Calculations on the potassium bismuth niobium oxide KBiNb2O6 (No. 225) with MACE-MPA-0 (machine-learned potential) yield a lowest optical-branch frequency at the BZ center (negative for an imaginary mode) of -132.2 cm-1.
With rev-vdW-DF2, we obtain for ZnPbO2 (P4mm) (-1% uniaxial strain along [100]) a volume of 16.4 Å^3/atom.
Calculations on CSi3 (No. 5) with GFN1-xTB (tight binding) yield a volume of 16.2 Å^3/atom.
With PBE, we obtain for Ti4Cr2AlSn intermetallic (No. 166) a volume of 15.7 Å^3/atom.
Calculations on the scandium aluminum nitride Sc2AlN3 (No. 164) (+1.2% uniaxial deformation along [0001]) with PBE yield a conduction-band effective mass of 0.32 m_0.
With PBE, we obtain for a freestanding sheet of HfS2Se2Sn (uniaxial strain εyy = +1.5%, y in-plane and ⊥ shortest lattice vector) (remark: doubtful) a first-shell S bond distance (max.) of 2.884 Å.
With HSE06, we obtain for Ta3CrN4 (C2/m) (at 10 GPa) a net magnetization of 0.00 Bohr magnetons per atom.
With rev-vdW-DF2, we obtain for 1T-titanium disulphide (No. 164) (ε_biax = -1% in the (0001) plane) a strain energy per atom of 1.948 meV atom⁻¹ and an average in-plane normal stress (+ tensile, − compressive) of -1.580 GPa.
Calculations on CaPSY (No. 123) (ε_biax = -2.4% in the (100) plane) with PBEsol yield a density of states N(E) averaged over approximately EF ± 0.2 eV of 0.039 states/eV per atom, a strain energy per atom of 13.41 meV atom⁻¹ and an average in-plane normal stress (+ tensile, − compressive) of -4.010 GPa.
With PET-OMAD-S (machine-learned potential), we obtain for the yttrium indium nitride Y2InN3 (No. 71) a formation enthalpy of -1.19 eV atom⁻¹.
With PW91, we obtain for Hf3In2Ga3 intermetallic (No. 187) a volume of 20.7 Å^3/atom.
With PBEsol, we obtain for Ge2Ga2Te5 (P-3m1) (remark: doubtful: it includes the strain energy of another functional's geometry) a formation enthalpy of -0.10 eV atom⁻¹.